* Pt8Cu in I4/mmm: EAM (force field) (remark: without LO-TO splitting) highest zone-center phonon frequency 184 cm⁻¹
* cubic NiYSb in F-43m: HSE06 calculated band gap 0.5 eV
* orthorhombic Al<sub>9</sub>HfTa<sub>2</sub> in Fmmm: r²SCAN electron-phonon coupling constant λ 0.165, electrons' mean free path at 300 K 16.43 nm
* monoclinic SnHgAgCuSe<sub>2</sub>Te<sub>2</sub> in C2, +0.8% biaxial strain in the (010) plane: r²SCAN volume 29 Å³ per atom